Calculated properties

α-Na$_2$MgPb was studied in DFT (r2SCAN), where its shear modulus equals 18.7 GPa, its Young's modulus equals 44.2 GPa, its Poisson ratio equals 0.18, its density equals 4.05 g/cm³, its hydrostatic bulk modulus equals 22.1 GPa and its universal anisotropy index equals 0.53. YIr2Ge4 (Pnma) was studied in DFT (r2SCAN), where its plasma frequency equals 2.95 eV, its rms Fermi velocity equals 4.66 ×10⁵ m/s, its resistivity times mean free path equals 28.7 ×10⁻¹⁶ Ω m², its lowest plasma frequency equals 1.53 eV, its highest plasma frequency equals 4.36 eV and its resistivity times mean free path along best axis equals 14.4 ×10⁻¹⁶ Ω m². Within r²SCAN+U, Cu2Fe3P6TeO24 (P1) is found to have a mean Bader charge (Cu) of 1.02 e, a mean Bader charge (Fe) of 2.09 e, a mean Bader charge (P) of 3.89 e, a mean Bader charge (Te) of 3.61 e and a mean Bader charge (O) of -1.47 e. NaIn(TeO3)2 (Pbca) was studied in DFT (r2SCAN), where its electrons per atom (filled shells, Te 5p) equals 1.9, its band centre from the valence band top (filled shells, Te 5p) equals -4.04 eV, its electrons per atom (filled shells, O 2p) equals 5.0 and its band centre from the valence band top (filled shells, O 2p) equals -2.45 eV. Within r²SCAN+U, PbCrO(BO3) (Pnma) is found to have a mean electron effective mass of 1.50 electron masses. Within DFT (r2SCAN), La$_8$RhAl$_2$ (Immm) is found to have an electrons per atom (filled shells, Al 3p) of 2.0 and a band centre from the Fermi level (filled shells, Al 3p) of -1.34 eV. Zr$_2$TaPd$_9$ (P4/mmm) was studied in DFT (r2SCAN), where its quadrupole coupling size (Ta) equals 435 MHz and its highest NQR line (Ta) equals 93.2 MHz. Within r²SCAN+U, Ba10CuZn4W5O30 (P-1) is found to have a mean Bader charge (Ba) of 1.60 e, a mean Bader charge (Cu) of 1.29 e, a mean Bader charge (Zn) of 1.40 e, a mean Bader charge (W) of 3.14 e and a mean Bader charge (O) of -1.29 e.